r2SCAN ΔSCF on r2SCAN+rVV10 geometries gives a surface Ru atom (bonded to 2 H and 9 Ru, and to O of the adsorbate; level with the adsorbate-free surface's top heavy atom; one of 3 alike) beside reacted butanal (turned into C4H9O (with H from the slab, on Ru)) on H-covered Ru(0001) (θ = 1 ML, fcc sites) (coverage 0.99 × 10¹⁴ cm⁻²) (remark: its lab check passed, but had no case like this; other products may be lower) a BE(Ru 3d5/2) relative to the Fermi edge with single-line experimental calibration of 279.98 eV, an E_B(Ru 3d5/2) − E_B(substrate Ru 3d5/2) of -0.01 eV, a Ru 3d5/2 XPS shift due to initial-state effects, measured from the substrate's own peak of 0.05 eV and a Ru 3d5/2 final-state shift vs. the substrate line of -0.06 eV.